DFT results

Calculations on cubic AlAs(100) covered by orthorhombic Sr3Sn2O7(100) with r2SCAN+rVV10 with HSE06 band edges yield a barrier height for holes going from Sr3Sn2O7 to AlAs of -3.04 eV and a barrier height for electrons going from AlAs to Sr3Sn2O7 of -0.89 eV.
With r2SCAN, we obtain for the HfSiO4/crystalline MoWN2 interface (remark: a learned potential made the glass; this method failed its lab check) an effective gate work function φm,eff of 4.763 eV.